Q: What does r2SCAN+rVV10 give for HfTi₄N₄ (space group C2/m) (partner: Zn(0001))?
A: The r2SCAN+rVV10 work of adhesion W_ad with Zn(0001) is 1.51 J/m2, the ratio of work of adhesion to work of cohesion for the interface with Zn(0001) (DFT, r2SCAN+rVV10) is 1.267 and the interfacial energy γ with the zinc (0001) surface calculated using r2SCAN+rVV10 is 0.98 J/m2.

Task: estimate the r2SCAN+rVV10 result for Hf₃Ta₂Ge₃ (space group P6₃/mcm).
Answer: r2SCAN+rVV10 work of adhesion W_ad with Zn(0001) 2.54 J/m2 and ratio of work of adhesion to work of cohesion for the interface with Zn(0001) (DFT, r2SCAN+rVV10) 2.131

Task: estimate the r2SCAN+rVV10 result for Co₃InSn₂ (space group P6/mmm).
Answer: r2SCAN+rVV10 work of adhesion W_ad with Zn(0001) 2.56 J/m2 and ratio of work of adhesion to work of cohesion for the interface with Zn(0001) (DFT, r2SCAN+rVV10) 2.147

Task: estimate the r2SCAN+rVV10 result for Mo₅As₄ (space group I4/m).
Answer: r2SCAN+rVV10 work of adhesion W_ad with Zn(0001) 1.35 J/m2, interfacial energy γ with the zinc (0001) surface calculated using r2SCAN+rVV10 0.55 J/m2 and ratio of work of adhesion to work of cohesion for the interface with Zn(0001) (DFT, r2SCAN+rVV10) 1.134

Q: What does r2SCAN+rVV10 give for Hf₄N₃ (space group R3m)?
A: The r2SCAN+rVV10 work of adhesion W_ad with Zn(0001) is 3.41 J/m2.

Task: estimate the r2SCAN+rVV10 result for CuGe₂As₃ (space group Cc).
Answer: r2SCAN+rVV10 work of adhesion W_ad with Zn(0001) 1.31 J/m2 and ratio of work of adhesion to work of cohesion for the interface with Zn(0001) (DFT, r2SCAN+rVV10) 1.10

Q: What does r2SCAN+rVV10 give for Ti₆N (space group P3̄1m)?
A: The r2SCAN+rVV10 work of adhesion W_ad with Zn(0001) is 2.70 J/m2, the interfacial energy γ with the zinc (0001) surface calculated using r2SCAN+rVV10 is 0.24 J/m2 and the ratio of work of adhesion to work of cohesion for the interface with Zn(0001) (DFT, r2SCAN+rVV10) is 2.271.

Task: estimate the r2SCAN+rVV10 result for HgNi₂S₃ (space group P3̄m1).
Answer: r2SCAN+rVV10 work of adhesion W_ad with Zn(0001) 1.01 J/m2, interfacial energy γ with the zinc (0001) surface calculated using r2SCAN+rVV10 0.14 J/m2 and ratio of work of adhesion to work of cohesion for the interface with Zn(0001) (DFT, r2SCAN+rVV10) 0.848